amorphous InGaZnO₄ (a-InGaZnO₄), In atom (neighbours O at 2.07, 2.07, 2.10, 2.12 and 2.48 Å; nearest metal In at 2.98 Å; 2.34 Å from the defect) at interstitial H (charge +1; as a hydroxyl; nearest metals In at 2.3 Å, Ga at 2.4 Å, In at 2.5 Å, Ga at 2.6 Å and Ga at 2.9 Å); LAK on r2SCAN geometries (remark: such values missed their lab check, which had only other elements; a learned potential made the glass); ¹¹⁵In quadrupolar coupling constant C_Q -238 MHz; asymmetry parameter η of the electric field gradient tensor 0.37
cubic Al (aluminum) in Fm3̄m, No. 225, interstitial O-O pair, 108-site cell, d(O–O) = 2.68 Å, 1 host neighbor in common, CN(O–Al) = 4 for each; r²SCAN (remark: not checked against measurements); E_bind (> 0 attractive, < 0 repulsive) 0.322 eV
CO adsorbed on CO-covered Rh(211) (initial coverage 5.6 per nm²), surface cell area 1.07 nm²; rev-vdW-DF2; net atoms-in-molecules (AIM) charge of the adsorbate -0.17 e; ΔΦ_ads 0.11 eV; wavenumber of the stiffest harmonic adsorbate mode 1890 1/cm
amorphous In-Ga-Zn oxide (In:Ga:Zn = 1:3:6), Zn atom (bonded to 4 O; to 5 O without the defect; 3.94 Å from the defect) at interstitial H (charge -1; as H on metal; nearest metals Zn at 1.7 Å, In at 1.8 Å, In at 2.7 Å, Zn at 3.3 Å and In at 3.4 Å); HSE06 on r2SCAN geometries (remark: such values missed their lab check; a learned potential made the glass; usually not the lowest form at this charge; the sign means little, as η is near 1); ⁶⁷Zn C_Q 18.5 MHz
the aqueous cleavage of the Ge-H bond of GeH(GeH3)2-H (a cluster model of germanium) by HF, 1 further explicit water, etchant at 1 mol/L, direct path with no adduct; ωB97M-V/SMD//B3LYP-D4 (remark: this method missed its lab check); relative Gibbs energy of the pre-reactive complex (25 °C, separated reactants as zero) 26.1 kJ/mol; ΔG‡ vs. separated reactants (Ge–F formation, Ge–H cleavage, H transfer, 25 °C) 159.8 kJ/mol; Gibbs energy ΔG of the post-reactive complex relative to the reactants at infinite separation (25 °C) 8.3 kJ/mol
the gas-phase reaction SiCl3(iPr-amd) → SiCl3 + iPr-amd, iPr-amd: N,N'-diisopropylacetamidinato; a collision-limit estimate on ωB97M(2)//PBE0-D3(BJ) (remark: not checked against measurements); upper limit of log10 k∞ (k∞ in s⁻¹) at 200 °C -25.8; upper limit of log10 k∞ (k∞ in s⁻¹) at 300 °C -17.6; upper limit of log10 k∞ (k∞ in s⁻¹) at 400 °C -11.9
amorphous InZnO_x (In/Zn = 1/3), O atom (bonded to 1 In and 3 Zn; to 1 In and 4 Zn without the defect; 3.30 Å from the defect) at an O vacancy holding two H (charge +2; as one H on metal and a hydroxyl; the missing O was bonded to 1 In and 3 Zn; nearest metals Zn at 1.9 Å, Zn at 1.9 Å, In at 2.4 Å, Zn at 2.5 Å and Zn at 3.0 Å); r²SCAN (remark: not checked against measurements; a learned potential made the glass; without the cell's charged background, about 0.2 eV higher per unit of positive charge; with the core hole its sign may differ); initial-state O 1s core-level shift (CLS) from the mean O binding energy in the defect-free film -0.31 eV; initial-state ΔBE(O 1s) vs. the same atom without the defect 0.18 eV
conversion of surface-bound cyclo[CCCH₂CH₂CCHCH₂CH] to cyclo[CCCH₂CH₂CCCH₂CH] by O adatoms, with OH* as co-product, on Ir(111); RPBE//rev-vdW-DF2 (remark: not checked against measurements); reaction energy E_rxn, non-interacting separate adsorbates 0.16 eV